{"formula": "InZnLaCa", "sg": "F-43m, No. 216", "xc": "r2SCAN meta-GGA", "total EPC strength λ": 0.287, "electron mean free path (EMFP) at room temperature [nm]": 8.983}
{"formula": "PtGeTe", "sg": "Pmn2_1, No. 31", "xc": "r2SCAN meta-GGA", "remark": "doubtful", "total EPC strength λ": 0.079, "electron mean free path (EMFP) at room temperature [nm]": 37.56}
{"formula": "SnMoW6", "sg": "Pm-3, No. 200", "case": "lattice fixed to that of Nb6MoSn", "xc": "r2SCAN meta-GGA", "total EPC strength λ": 0.753, "electron mean free path (EMFP) at room temperature [nm]": 2.995}
{"formula": "Mo3TiCN", "sg": "Imm2, No. 44", "xc": "r2SCAN meta-GGA", "total EPC strength λ": 0.583, "electron mean free path (EMFP) at room temperature [nm]": 3.640}
{"formula": "TaBe", "sg": "Cmcm, No. 63", "case": "lattice fixed to that of BeZr", "xc": "DFT (PBEsol)", "total EPC strength λ": 1.147, "electron mean free path (EMFP) at room temperature [nm]": 1.685}
{"formula": "Ta2ZrC2", "sg": "Immm, No. 71", "xc": "r2SCAN meta-GGA", "total EPC strength λ": 0.326, "electron mean free path (EMFP) at room temperature [nm]": 9.528}
{"formula": "VNbN2", "sg": "Imm2, No. 44", "case": "+1.2% [001] uniaxial strain", "xc": "DFT (PBEsol)", "remark": "doubtful", "total EPC strength λ": 0.093, "electron mean free path (EMFP) at room temperature [nm]": 19.25}
{"formula": "CuW", "sg": "P-1, No. 2", "xc": "r2SCAN meta-GGA", "total EPC strength λ": 0.525, "electron mean free path (EMFP) at room temperature [nm]": 4.998}
{"formula": "WMoPt2", "sg": "Pmmm", "case": "on the lattice of WMoRh2", "xc": "DFT (PBEsol)", "total EPC strength λ": 0.823, "electron mean free path (EMFP) at room temperature [nm]": 3.308}
{"formula": "Ag5La", "sg": "F-43m, No. 216", "xc": "r2SCAN meta-GGA", "total EPC strength λ": 0.222, "electron mean free path (EMFP) at room temperature [nm]": 9.888}
{"formula": "MoTiN2", "sg": "Amm2, No. 38", "xc": "DFT (PBEsol)", "remark": "doubtful", "total EPC strength λ": 0.127, "electron mean free path (EMFP) at room temperature [nm]": 12.48}
{"formula": "Ti3ZrC2", "sg": "Pm, No. 6", "xc": "r2SCAN meta-GGA", "total EPC strength λ": 0.390, "electron mean free path (EMFP) at room temperature [nm]": 4.416}
{"formula": "ZrHfO", "sg": "P3m1, No. 156", "case": "+1.2% shear, axes [0001] and [1-100]", "xc": "DFT (PBEsol)", "total EPC strength λ": 0.342, "electron mean free path (EMFP) at room temperature [nm]": 7.507}
{"formula": "SnAl3Ru4", "sg": "Pmmm, No. 47", "xc": "r2SCAN meta-GGA", "total EPC strength λ": 0.365, "electron mean free path (EMFP) at room temperature [nm]": 8.397}
{"formula": "In3AuTi4", "sg": "P4/mmm, No. 123", "case": "lattice fixed to that of Zr4AuIn3", "xc": "r2SCAN meta-GGA", "remark": "doubtful", "total EPC strength λ": 0.489}
{"formula": "Al4PtRu3", "sg": "Pmmm, No. 47", "xc": "r2SCAN meta-GGA", "total EPC strength λ": 0.250, "electron mean free path (EMFP) at room temperature [nm]": 14.35}
{"formula": "monoclinic WP2", "case": "+5.4% shear, axes [100] and [010]", "xc": "DFT (PBEsol)", "total EPC strength λ": 0.332, "electron mean free path (EMFP) at room temperature [nm]": 6.084}
{"formula": "TiTaPtAl3", "sg": "Amm2", "xc": "r2SCAN meta-GGA", "total EPC strength λ": 0.275, "electron mean free path (EMFP) at room temperature [nm]": 9.627}
{"formula": "Rh2YCa", "sg": "Fm-3m, No. 225", "case": "lattice fixed to that of CaYPt2", "xc": "r2SCAN meta-GGA", "total EPC strength λ": 0.107, "electron mean free path (EMFP) at room temperature [nm]": 34.48}
{"formula": "VTi3CN", "sg": "Imm2, No. 44", "xc": "r2SCAN meta-GGA", "total EPC strength λ": 0.309, "electron mean free path (EMFP) at room temperature [nm]": 5.005}
{"formula": "PtIrLa", "sg": "Imma, No. 74", "xc": "r2SCAN meta-GGA", "total EPC strength λ": 0.525, "electron mean free path (EMFP) at room temperature [nm]": 3.566}
{"formula": "PdGe2", "sg": "Pnnm, No. 58", "xc": "DFT (PBEsol)", "total EPC strength λ": 0.446, "electron mean free path (EMFP) at room temperature [nm]": 7.652}
{"formula": "W2VHf", "sg": "Cmmm, No. 65", "case": "lattice fixed to that of NbVW2", "xc": "r2SCAN meta-GGA", "total EPC strength λ": 0.786, "electron mean free path (EMFP) at room temperature [nm]": 5.139}
{"formula": "IrPt", "sg": "Pmmn, No. 59", "xc": "DFT (PBEsol)", "total EPC strength λ": 0.354, "electron mean free path (EMFP) at room temperature [nm]": 7.308}
{"formula": "PdCuY2", "sg": "Fm-3m, No. 225", "xc": "r2SCAN meta-GGA", "total EPC strength λ": 0.510, "electron mean free path (EMFP) at room temperature [nm]": 5.164}
{"formula": "CaScZn4", "sg": "F-43m", "xc": "r2SCAN meta-GGA", "total EPC strength λ": 0.353, "electron mean free path (EMFP) at room temperature [nm]": 7.458}
{"formula": "WN", "sg": "Pm-3m, No. 221", "xc": "DFT (PBEsol)", "total EPC strength λ": 0.495, "electron mean free path (EMFP) at room temperature [nm]": 7.145}
{"formula": "ScMgB4", "sg": "Pmmm, No. 47", "case": "SL with (m, n) = (1, 1)", "xc": "r2SCAN meta-GGA", "total EPC strength λ": 0.311, "electron mean free path (EMFP) at room temperature [nm]": 17.30}
{"formula": "NbHfC2", "sg": "R-3m, No. 166", "case": "+1% biaxial strain parallel to (11-20)", "xc": "DFT (PBEsol)", "total EPC strength λ": 0.568, "electron mean free path (EMFP) at room temperature [nm]": 5.559}
{"formula": "Cu", "xc": "DFT (PBEsol)", "total EPC strength λ": 0.120, "electron mean free path (EMFP) at room temperature [nm]": 40.94, "observed": "electron–phonon coupling constant 0.13 (tunnelling)"}
{"formula": "Sr2Ag3In", "sg": "Cm", "xc": "r2SCAN meta-GGA", "total EPC strength λ": 0.415, "electron mean free path (EMFP) at room temperature [nm]": 5.135}
{"formula": "AuPdPtLa", "sg": "Pmmm, No. 47", "xc": "r2SCAN meta-GGA", "total EPC strength λ": 0.193, "electron mean free path (EMFP) at room temperature [nm]": 23.34}